{"formula": "4H-silicon carbide", "case": "pair made of Ti incorporated on the Si sublattice and S incorporated on the C sublattice, 4H polytype, charge +1, spin 1/2, on the quasi-cubic site of C and the quasi-cubic site of Si, about Cs symmetry, nucleus: C with 4 Si at 1.87 to 1.89 Å, 4.05 Å from the atom with the most spin, mean of 2 alike", "xc": "r²SCAN on HSE06 geometries", "remark": "not fully relaxed; in a test radical the isotropic part was over 25% off the all-electron value", "¹³C Fermi contact term a [MHz]": 17.1, "dipolar part of the ¹³C hyperfine interaction, (A∥ − A_iso)/2 [MHz]": 1.01}
{"formula": "cubic diamond (carbon)", "case": "pair made of O at a substitutional site and Be at a substitutional site, charge +1, spin 1/2, about Cs symmetry, nucleus: C with 3 C at 1.50 to 1.51 Å and 1 Be at 1.75 Å, with the most spin", "xc": "r²SCAN on HSE06 geometries", "remark": "in a test radical the isotropic part was over 25% off the all-electron value", "¹³C Fermi contact term a [MHz]": 67.2, "dipolar part of the ¹³C hyperfine interaction, (A∥ − A_iso)/2 [MHz]": 33.0}